Simulation summary

Mg5Rh4In (P4/mmm), (110) surface, 4.4 Å film by r2SCAN -> nearest-neighbor distance averaged over all atoms 2.649 Å, slab thickness d between the centres of the outermost atoms 3.129 Å, shortest nearest-neighbor distance 2.552 Å
BaCuSF (100) (No. 129), 8.1 Å film by HSE06 -> nearest-neighbor distance averaged over all atoms 2.408 Å, slab thickness d between the centres of the outermost atoms 6.658 Å, shortest nearest-neighbor distance 2.266 Å
ZrTiSi4 (Pmma), (110) surface, 7.6 Å film by r2SCAN -> nearest-neighbor distance averaged over all atoms 2.474 Å, slab thickness d between the centres of the outermost atoms 6.755 Å, shortest nearest-neighbor distance 2.319 Å
Zr2GaN (11-20) (No. 160), 6.4 Å film by r2SCAN -> nearest-neighbor distance averaged over all atoms 2.241 Å, slab thickness d between the centres of the outermost atoms 4.865 Å, shortest nearest-neighbor distance 2.075 Å